Simulation summary

Task: estimate the r2SCAN meta-GGA result for Hg2Mo2Ni3Ir (I4mm).
Answer: bulk modulus 186 GPa

Task: estimate the HSE06 hybrid DFT result for La9Ga4(101) surface (I4/m) (film thickness 9.3 Å).
Answer: calculated band gap 0.00 eV

Task: estimate the r²SCAN+D3(BJ) result for Ca incorporated on the Hf sublattice (CaHf) in CdI2-type HfTe2 (1-in-9 replacement).
Answer: lattice constant a 4.007 Å, lattice constant c 6.687 Å, mean distance from the doped site to its 6 nearest neighbours 3.049 Å and change in volume per atom 0.534 %

Q: What does DFT (PBEsol) give for alpha-Li7VN4?
A: The calculated widest gap near the Fermi level is 2.289 eV and the calculated gap between filled and empty levels is 2.289 eV.

Q: What does DFT (PBEsol) give for a neutral H interstitial (H_i) in Ti3CrN4 (Pmmm) (periodic cell with 32 atoms)?
A: The largest shift of a host atom is 0.253 Å.

Task: estimate the HSE06 hybrid DFT result for Ni incorporated on the Al sublattice (NiAl) in β-Al2TiO5 (x_Ni = 12.5%).
Answer: calculated gap between filled and empty levels 2.780 eV, net spin moment of the cell 1 μB and largest spin moment on one atom 0.894 μB

Q: What does DFT (PBEsol) give for CaAu2GaGe(100) surface (P4/nmm) (film thickness 6.4 Å)?
A: The work function is 4.03 eV.

Q: What does r²SCAN+SOC give for Zr2Ta2WC5(100) surface (C2/m) (film thickness 4.6 Å)?
A: The work function is 4.73 eV.